We ran r2SCAN+rVV10 on Ba1 Ga6 Ni4 [P6̄m2] and found that its density of states within about 0.4 eV of the Fermi level is 0.389 states/eV per atom. When Cs1 Cu1 F3 [I4/mcm] is calculated with r²SCAN, the density of states within about 0.4 eV of the Fermi level is 0.224 states/eV per atom, the shear modulus (Hill average) is 18.89 GPa, the Young's modulus (Hill average) is 48.22 GPa, the elastic constant C11 is 49.76 GPa, the elastic constant C12 is 11.48 GPa and the elastic constant C13 is 28.53 GPa. We ran PBEsol on Ga4 Mg2 Zn3 [Fmmm] and found that its density of states within about 0.4 eV of the Fermi level is 0.348 states/eV per atom. We ran r²SCAN on substitutional Ni on the Ge site in Ge3 Hf5 [P6₃/mcm] (1 in 12) and found that its density of states within about 0.4 eV of the Fermi level is 0.509 states/eV per atom. When substitutional Ru on the Ir site in Al2 Hf1 Ir1 [Cmcm] (1 in 8) is calculated with r2SCAN+rVV10, the density of states within about 0.4 eV of the Fermi level is 0.466 states/eV per atom. We ran HSE06 on Pt1 Sn2 Ti6 [P6̄2m] and found that its density of states within about 0.4 eV of the Fermi level is 0.669 states/eV per atom. When Pt18Ge11As [Amm2] is calculated with rev-vdW-DF2, the density of states within about 0.4 eV of the Fermi level is 0.400 states/eV per atom. We ran PBEsol on a neutral Cu vacancy (site 3 of 3) in NiCu3Al6 [P3m1] (30-atom cell) and found that its density of states within about 0.4 eV of the Fermi level is 0.248 states/eV per atom.